We ran r²SCAN on orthorhombic YMg4Zn in Pmma and found that its electrons per atom (filled shells, Y 4d) is 2.7, its band centre from the Fermi level (filled shells, Y 4d) is -1.26 eV, its electrons per atom (filled shells, Zn 3d) is 10 and its band centre from the Fermi level (filled shells, Zn 3d) is -7.58 eV. When triclinic C15H18O2 in P-1 is calculated with r2SCAN+rVV10, the electrons per atom (filled shells, C 2p) is 2.9, the band centre from the valence band top (filled shells, C 2p) is -4.48 eV, the electrons per atom (filled shells, H 1s) is 0.7, the band centre from the valence band top (filled shells, H 1s) is -5.19 eV, the electrons per atom (filled shells, O 2p) is 4.7 and the band centre from the valence band top (filled shells, O 2p) is -4.44 eV. When monoclinic C16H16N2O2S2 in C2/c is calculated with r2SCAN+rVV10, the electrons per atom (filled shells, C 2p) is 2.8, the band centre from the valence band top (filled shells, C 2p) is -4.56 eV, the electrons per atom (filled shells, H 1s) is 0.7, the band centre from the valence band top (filled shells, H 1s) is -5.25 eV, the electrons per atom (filled shells, O 2p) is 4.6 and the band centre from the valence band top (filled shells, O 2p) is -3.14 eV. When orthorhombic KLiZnP2O7 in Pmc21 is calculated with r²SCAN, the electrons per atom (filled shells, O 2p) is 5.1 and the band centre from the valence band top (filled shells, O 2p) is -2.74 eV.